amorphous InGaZnO4 (cooled at 270 K/ps), O atom (bonded to 1 In, 1 Ga and 1 Zn; 2.78 Å from the defect) at interstitial H (charge -1; as H on metal; nearest metals Ga at 1.7 Å, Ga at 1.8 Å, Ga at 2.5 Å, In at 2.8 Å and Ga at 3.2 Å); LAK on r2SCAN geometries (remark: such values missed their lab check; a learned potential made the glass; usually not the lowest form at this charge; includes a lasting rearrangement of the glass); ¹⁷O C_Q 3.86 MHz
aqueous conversion of [Ta(SO4)2(OH)(H2O)3] (dodecahedral, singlet, ligand bound by 4 sulfuryl O) to [Ta(HSO4)(SO4)(OH)2(H2O)2] (pentagonal bipyramidal, singlet, ligand bound by 3 sulfuryl O, protonated at sulfuryl O), balanced by liquid water; ligand, in any protonation state: sulfate; PBE0-D3(BJ)/SMD//B3LYP-D4 with no outer waters (remark: not checked against measurements); change in standard Gibbs free energy at 25 °C 1.8 kJ mol⁻¹
hydroxylated (101) face of α-cristobalite (SiO2) bearing 4.9 Q³ silanols per nm², etch step (*O)SiF3 + SF4(g) → *OSF3 + SiF4(g) (SF4 breaking the last Si-O back bond; once the site has reacted with 2 HF), computational cell spanning 1.63 nm² in the surface plane; HSE06-D3(BJ)//r2SCAN+rVV10 with a ωB97M-V cluster correction (remark: r2SCAN+rVV10 missed its lab check on barriers); activation barrier relative to the adsorbed reactants 1.08 eV; ΔE_TS vs. isolated reactants 0.59 eV; transition-state energy relative to the adsorbed products 0.64 eV
HfO2 (hafnium oxide), O PKA, monoclinic baddeleyite structure, axes a < b < c, β = 99°, bonded to 4 Hf, 192-atom cell at 0 K, kicked along [1 0.07 0.37], 61° from pointing at a bonded neighbour, on a line that passes 0.9 Å from the O atom 2.8 Å ahead, one trajectory after a recoil of 27.1 eV; r2SCAN (remark: not checked against measurements); total formation energy of the relaxed residual defects 5.12 eV
zinc-blende gallium arsenide, Ge dopant on a Ga site, defect charge +1, carrier-phonon scattering not included; PBEsol (partly with r2SCAN force constants) + T-matrix and Boltzmann transport (remark: the same calculation in r2SCAN missed its lab check on dopants that give free carriers; the defect's scattering is probably a little low); phononic thermal conductivity at 300 K with 1 × 10¹⁷ defects per cubic centimeter 35.9 W/m-K; lattice thermal conductivity at 300 K for a defect concentration of 1 × 10¹⁸ cm⁻³ 35.9 W/m-K; κ_lat(300 K) at a defect concentration of 1×10¹⁹ cm⁻³ 35.7 W/m-K; lattice thermal conductivity at 300 K for a defect concentration of 1 × 10²⁰ cm⁻³ 34.2 W/m-K; lattice thermal conductivity (LTC) with 1 × 10^21 defects/cm^3 at T = 300 K 26.7 W/m-K
wurtzite Ga0.75Sc0.25N with Lu on 2.08% of the cation sites, stress-free, one quasi-random Ga35Sc12LuN48 cell; LDA (remark: not checked against measurements); basal-plane static dielectric constant at fixed strain 10.73; c-axis static dielectric constant, strain-clamped 13.01
gas-phase reaction Ta((CH3)3CN)(N(CH3)2)3 → Ta((CH3)3CN)(N(CH3)2)2 + N(CH3)2; a collision-limit estimate on ωB97M(2)//PBE0-D3(BJ) with Lindemann falloff (remark: not checked against measurements); log10 of the upper limit to the rate constant in s⁻¹ at 300 °C in 100 Pa of N2 -14.6
cubic VC (vanadium carbide) (space group Fm-3m), migration of the H interstitial, over-barrier hopping only; r2SCAN + harmonic transition-state theory (remark: not checked against measurements; run without spin, though r2SCAN would give the crystal moments; most of the impurity would be trapped at vacancies, so a measured diffusivity would be lower); diffusivity of deuterium relative to protium at 100 °C 0.36; diffusivity of deuterium relative to protium at 400 °C 0.57; diffusivity of deuterium relative to protium at 800 °C 0.66
insertion reaction CoCl2 + SiH2 → Co(SiH2Cl)Cl in the gas phase; ωB97X-D3(BJ) (remark: the bond is only partly broken in the product); q_Hirshfeld(Co) in the product 0.33 e; q_Hirshfeld(Si) in the product 0.19 e
monoclinic (P21/c) ZrO2 with La on 6.25% of the cation sites and compensating vacancies on 1.56% of the O sites, with the dopants filling adjacent cation planes in turn, normal to the polar phase's b axis, stress-free, Zr30La2O63 cell; HSE06 on r2SCAN+rVV10 geometries (remark: not checked against measurements); energy above the polar orthorhombic phase (Pca2_1) -36.8 meV per formula unit
reaction Cu(hfac)* → Cu(CF3C(O)CC(CF3)O)* + H* on Cu(111), hfac: hexafluoroacetylacetonate; harmonic transition-state theory on optB88-vdW//rev-vdW-DF2 (remark: the same calculation in rev-vdW-DF2 missed its lab check on barriers); log10(k_f/s⁻¹) at 200 °C -11.6; log10(k_f/s⁻¹) at 300 °C -7.2; log10(k_f/s⁻¹) at 400 °C -4.1; log10 k_b (s⁻¹ per site, unit coverages) at 300 °C -0.4
gallium-doped wurtzite Al0.75Sc0.25N (16.7% of cation sites), (0001) thin film under +3% biaxial strain, one quasirandom Al28Sc12Ga8N48 supercell; r2SCAN+rVV10 (remark: this method missed its lab check); electromechanical coupling coefficient k_t² 25.7 %